Simulation summary

Q: What does PBE+D3(BJ) give for a sheet of tolbachite (CuCl2) [C2/m] (1 layer)?
A: The energy of cleavage is 0.21 J/m^2.

Q: What does PBE+D3(BJ) give for a sheet of 1T-tin diselenide [P-3m1, trigonal] (3-layer)?
A: The energy of cleavage is 0.38 J/m^2.

Task: estimate the PBE+D3(BJ) result for a sheet of CuSnO2 [P4mm] (1 layer).
Answer: energy of cleavage 0.36 J/m^2

Task: estimate the PBE+D3(BJ) result for a sheet of platinum disulfide [P-3m1, trigonal] (4-layer).
Answer: energy of cleavage 0.62 J/m^2